Calculated properties

Q: What does r2SCAN+rVV10+SOC give for S-substitutional Si in freestanding ML 1T-ZrS2 (remark: depends on the cell's size; a carrier spreads over the cell; one charge is never the lowest in HSE06 (negative U); such values missed their lab check)?
A: The transition level above valence band (0/-1) is 1.55 eV, the transition level below conduction band (0/-1) is -0.06 eV and the transition level relative to the vacuum level (0/-1) is -5.21 eV.

Q: What does ωB97M-V/SMD//B3LYP-D4 give for the aqueous cleavage of the Si-Si bond of Si(SiH3)F2-SiH3 (a cluster model of silicon) by HF2⁻ (1 further explicit water, etchant at 1 mol/L, associative path) (remark: this method missed its lab check; with so few waters the separated reactants lie too high, so the etchant seems too reactive)?
A: The electronic energy of the reactant complex relative to the separated reactants is -29.4 kJ/mol, the electronic energy of the first intermediate relative to the separated reactants (adduct) is -63.6 kJ/mol, the electronic energy of the second transition state relative to the separated reactants (Si-Si breaks) is -3.7 kJ/mol, the electronic energy of the second intermediate relative to the separated reactants (with the bond broken and a new group on the center) is -9.5 kJ/mol, the electronic energy of the third transition state relative to the separated reactants (Si-F forms and 2 H transfers) is -4.2 kJ/mol and the electronic energy of the product complex relative to the separated reactants is -203.4 kJ/mol.

Task: estimate the RPBE on r2SCAN geometries result for an Os atom occupying a N lattice site in NbN (space group P-6m2, no. 187) (Δμ_i ≤ 0 and vacancy E_f ≥ 0 as the only bounds on the rich limits, no limits from other compounds) (remark: not checked against measurements; may not be converged with the cell's size).
Answer: solution energy (Nb-rich, Os from bulk Os) 7.96 eV and solution energy (N-rich, Os from bulk Os) 9.87 eV

Q: What does transition-state theory with Eckart tunneling on PW6B95-D3(BJ)//ωB97X-D3(BJ) give for the gas-phase oxidative addition CuCp + CH3OH → CuH(CH3O)Cp (remark: the same calculation in ωB97M-V missed its lab check on rates; may be far slower at low pressure)?
A: The log10 of the rate constant in cm³ molecule⁻¹ s⁻¹ (100 °C, high-pressure limit) is -25.5, the log10 of the rate constant in cm³ molecule⁻¹ s⁻¹ (200 °C, high-pressure limit) is -23.0, the log10 of the rate constant in cm³ molecule⁻¹ s⁻¹ (300 °C, high-pressure limit) is -21.3 and the log10 of the rate constant in cm³ molecule⁻¹ s⁻¹ (400 °C, high-pressure limit) is -20.1.

Task: estimate the rev-vdW-DF2 result for SiH2CH3 adsorbed on Si-terminated tetragonal MoSi2(112) precovered with 4.0 N(CH3)2 per nm² (slab area 1.24 × 10⁻¹⁴ cm² per cell).
Answer: net Bader charge on the adsorbate -0.02 e, work function change on adsorption 0.03 eV and highest harmonic wavenumber of the adsorbate 3041 cm-1

Task: estimate the optB86b-vdW on r2SCAN geometries result for vacancy-mediated migration of Na in AlV2C (space group P63/mmc, no. 194) (replacing aluminum, with an aluminum-site vacancy as its partner) (remark: not checked against measurements).
Answer: solute-vacancy binding energy (positive if they attract) -0.07 eV

Q: What does harmonic transition-state theory on RPBE//rev-vdW-DF2 give for the reaction Ru(C2H5)Cp(CO)2* → Ru(C2H4)Cp(CO)2* + H* on Ru(10-15) precovered with 11.8 H per nm² (slab area 1.69 × 10⁻¹⁴ cm² per cell) (remark: the barrier may be too high, as the path starts above the reactants' lowest state; may be too fast, as any rise to the separated fragments isn't counted)?
A: The log10 of the reaction probability per collision from the gas (300 °C, if the layer doesn't block it) is -25.2.

Q: What does r2SCAN-D4/SMD//B3LYP-D4 give for the breaking of the Ge-Si bond in a cluster model of SiGe, GeH2(SiH3)-SiH3, on reaction with HF2⁻ in the aqueous phase (direct mechanism with no adduct intermediate, 6 additional explicit waters, etchant concentration 1 mol/L) (remark: this method missed its lab check)?
A: The Gibbs energy of the reactant complex relative to the separated reactants (25 °C) is 27.2 kJ/mol, the Gibbs energy of the transition state relative to the separated reactants (Si-F forms, Ge-F forms, Ge-Si breaks and H transfer, 25 °C) is 161.7 kJ/mol and the Gibbs energy of the product complex relative to the separated reactants (25 °C) is 34.6 kJ/mol.

Task: estimate the PBEsol on HSE06 geometries result for an N dangling bond (backed by two Si and one Ga) (charge +1; 1.3 Å into the amorphous Si3N4 from the interface at the Ga face (0001) of GaN; nearest its centre are N at 0.0 Å, Si at 1.7 Å and Si at 1.8 Å) in a stack of Si3N4 on the polar planes of GaN (remark: atoms' shifts narrowly missed their lab check; one small model of the interface; includes a wider rearrangement of the stack).
Answer: initial-state N 1s binding-energy shift caused by the defect (one atom 3.2 Å from the defect's centre) 0.62 eV, initial-state Ga 2p binding-energy shift caused by the defect (one atom 3.4 Å from the defect's centre) 0.14 eV, initial-state Si 2p binding-energy shift caused by the defect (one atom 3.5 Å from the defect's centre) 0.14 eV and initial-state N 1s binding-energy shift caused by the defect (one atom 3.5 Å from the defect's centre) 0.43 eV

Task: estimate the r2SCAN on r2SCAN+rVV10 geometries result for the reaction P=O + HCl → P(Cl)-OH of one molecule with one P=O bond in PSG with a 1:8 P:Si atomic ratio (modeled as Si32P4O74) (single site picked for low TS energy, d(P=O) = 1.45 Å, attacked P coordination 4 O, double-bond O coordination 1 P) (remark: not checked against measurements; the glass is a bond-switching model).
Answer: energy of the molecule beside the bond before it reacts (relative to the free gas and the empty glass) -0.09 eV

Task: estimate the RPBE//r2SCAN+rVV10 result for the reaction O-H* + O-W(NtBu)2(NMe2)* → (O)2W(NtBu)2* + HNMe2 (later ligand exchange; following O-H* + W(NtBu)2(NMe2)2 → O-W(NtBu)2(NMe2)* + HNMe2; the grafted W is bonded to one O and two OH of the surface) on hydroxylated α-Al2O3(0001) with 15.3 bridging OH per nm² (simulation box cross-sectional area: 1.37 nm2) (remark: r2SCAN+rVV10 missed its lab check on barriers; other bonds change too; the path ends above the lowest product, and the step's own rise may be far lower).
Answer: overall barrier (largest rise from any state to a later one, desorption included) 0.27 eV

Q: What does r2SCAN+rVV10 give for a surface Zr atom (bonded to 6 O, and to N of the adsorbate; 1.6 Å below the adsorbate-free surface's top heavy atom) beside intact adsorbed N2H4 on hydroxylated monoclinic ZrO2(-111), with 4.5 bridging OH per nm² (coverage 0.75 per nm²)?
A: The shortest bond length Zr-O is 2.05 Å, the longest bond length Zr-O is 2.32 Å and the bond length Zr-N (to the adsorbate) is 2.41 Å.

Task: estimate the PBEsol result for a cluster of 5 Re atoms on a WS2 monolayer (best structure from the search, no reaction with the substrate) (remark: the same calculation in r2SCAN+rVV10 missed its lab check; the intact adatom is only metastable).
Answer: binding energy per atom against isolated adatoms (positive if bound) 3.30 eV

Task: estimate the rev-vdW-DF2 result for a single In adatom on 4H-SiC(0001), with one H on each top Si atom (remark: the same calculation in r2SCAN+rVV10 missed its lab check on barriers).
Answer: hopping diffusion barrier in the easiest direction 0.018 eV

Task: estimate the HSE06 (partly with r2SCAN force constants) + T-matrix and Boltzmann transport result for a Ni atom occupying a Ga lattice site in zincblende GaAs (space group F-43m, no. 216) (charge q = 0, 2S = 3, n_def = 1×10²⁰ cm⁻³) (remark: the same calculation in r2SCAN missed its lab check; leaves out scattering by the defect's spin or reorientation; from a small supercell, whose images affect the defect strongly).
Answer: lattice thermal conductivity at 200 K 40.9 W/(m K), lattice thermal conductivity at 400 K 22.8 W/(m K) and lattice thermal conductivity at 600 K 15.7 W/(m K)

Q: What does DD-PBE0 on HSE06 geometries give for a La atom occupying a Zr lattice site next to a Ta atom occupying a Hf lattice site in ordered Hf0.5Zr0.5O2 (space group Pc, no. 7) (polar orthorhombic phase, Hf and Zr in alternate (001) planes, charge -1, spin 1/2, about C1 symmetry, nucleus: Ta with 7 O at 1.93 to 2.30 Å, part of the defect and with the most spin) (remark: transition-metal guests' couplings missed their lab check; much of the isotropic part may be the PAW potential's error; the PAW potential made test molecules' isotropic parts too large; the orbital term is left out, and may be large; the isotropic part lacks core polarization)?
A: The isotropic ¹⁸¹Ta hyperfine coupling a is -533 MHz.

Task: estimate the HSE06 (partly with r2SCAN force constants) + T-matrix and Boltzmann transport result for a W atom occupying an In lattice site in GaInZnO4 (space group R3m, no. 160) (ordered cell, 1 × 10²⁰ defects per cm³, each with charge +2 and 1 unpaired spin, no phonon scattering by free carriers) (remark: the same calculation in r2SCAN missed its lab check on dopants that give free carriers; leaves out scattering by the defect's spin or reorientation; the change in the bonds probably reaches beyond the atoms calculated; the real, disordered material conducts heat much less well).
Answer: mean phonon-defect scattering rate from the mass change alone (0.5 THz) 0.0056 ns⁻¹, mean phonon-defect scattering rate from the mass change alone (1 THz) 0.099 ns⁻¹, mean phonon-defect scattering rate from the mass change alone (1.5 THz) 0.67 ns⁻¹, mean phonon-defect scattering rate from the mass change alone (2 THz) 4.3 ns⁻¹, mean phonon-defect scattering rate from the mass change alone (3 THz) 15 ns⁻¹ and mean phonon-defect scattering rate from the mass change alone (4 THz) 29 ns⁻¹

Task: estimate the harmonic transition-state theory on rev-vdW-DF2 result for the surface step Al(C2H5)2* + CuI* → Al(C2H5)2I* + Cu* on the Al/Cu-terminated (101) surface of θ-CuAl2 (remark: this method missed its lab check on barriers).
Answer: log10 of the forward rate constant in s⁻¹ (200 °C, per site at unit coverages) 10.7, log10 of the forward rate constant in s⁻¹ (300 °C, per site at unit coverages) 10.9 and log10 of the forward rate constant in s⁻¹ (400 °C, per site at unit coverages) 11.0

Q: What does HSE06 give for an Ir atom occupying a Sr lattice site in cubic TiSrO3 (remark: spin-orbit coupling matters here, and is left out; less sure for a partly filled d or f shell; the host's gap is unsure)?
A: The transition level above valence band (+4/+3) is 0.81 eV, the transition level below conduction band (+4/+3) is 2.52 eV, the transition level above valence band (+3/+2) is 1.12 eV, the transition level below conduction band (+3/+2) is 2.21 eV, the transition level above valence band (+2/+1) is 1.52 eV and the transition level below conduction band (+2/+1) is 1.81 eV.

Q: What does DD-r2SCAN give for a Zr atom occupying a Si lattice site next to an O vacancy defect in α-quartz SiO2 (space group P3221, no. 154) (spin state with total moment 0 μB for defect charge +2 and 1 μB for defect charge +1, metastable form of the defect at charge +2) (remark: one charge is never the lowest (negative U); one vibration describes it poorly; such values missed their lab check)?
A: The Huang Rhys factor (charge +2, from the geometry of charge +1) is 68, the effective phonon energy (charge +2, along the +2/+1 configuration coordinate) is 55 meV, the Huang Rhys factor (charge +1, from the geometry of charge +2) is 40, the effective phonon energy (charge +1, along the +2/+1 configuration coordinate) is 31 meV, the emission width at 0 K (electron capture at charge +2) is 0.49 eV and the emission width at 0 K (hole capture at charge +1) is 0.65 eV.

Q: What does LAK ΔSCF on r2SCAN geometries give for a Ga atom (neighbours O at 1.88, 1.90, 1.91 and 2.03 Å; H at 1.67 Å; nearest metal In at 2.94 Å; 1.67 Å from the defect) at an O vacancy with one H 2.1 Å away (charge -1; as H on metal; the missing O was bonded to 1 In and 2 Ga; the metals nearest to the vacant site are Ga at 1.4 Å, In at 1.7 Å, Ga at 2.5 Å, Ga at 3.4 Å and Ga at 3.4 Å) in amorphous indium-gallium oxide (1:1 In:Ga) (remark: not checked against measurements; a learned potential made the glass; the structure isn't a minimum in HSE06; metals trap two of the electrons, and in HSE06 such forms are almost never as stable as charge +1; without the cell's charged background, about 0.2 eV higher per unit of positive charge)?
A: The core-level Ga 2p binding-energy shift (relative to its element's mean in the defect-free film) is -0.62 eV.

Task: estimate the r2SCAN result for an In atom (bonded to 6 O; 3.21 Å from the defect) at interstitial H (charge -1; as a hydroxyl; nearest metals Ga at 2.5 Å, In at 2.7 Å, In at 2.8 Å, In at 3.2 Å and Ga at 3.2 Å) in amorphous In-Ga-Zn-O (In:Ga:Zn = 1:4:1) (remark: not checked against measurements; a learned potential made the glass; metals trap two of the electrons, and in HSE06 such forms are almost never as stable as charge +1; without the cell's charged background, about 0.2 eV higher per unit of positive charge; with the core hole its sign may differ).
Answer: initial-state In 1s binding-energy shift (relative to its element's mean in the defect-free film) 0.12 eV and initial-state In 1s binding-energy shift (relative to the same atom without the defect) 0.11 eV

Q: What does RPBE//rev-vdW-DF2 give for the reaction Al(CH3)2Cl* → Al(CH3)2* + Cl* on Al-terminated γ-TiAl(110) precovered with 3.7 CH3CH(CH3)O per nm² (slab area 1.37 × 10⁻¹⁴ cm² per cell) (remark: an adsorbed state may be short-lived; the layer rearranges into a higher form than its reference, and a lower one may exist; the search may have missed a lower arrangement of the layer; no saddle, as the path falls straight to the products; the reactant is unbound in this method, so this means little)?
A: The energy of the proposed path's top above the adsorbed reactant is 1.11 eV.

Q: What does CCSD(T)//ωB97X-D3(BJ) give for the gas-phase dissociative ionization e⁻ + BMe2(NEt2) → BMe2⁺ + NEt2 + 2 e⁻ (remark: not checked against measurements)?
A: The thermochemical threshold energy at 0 K is 11.40 eV.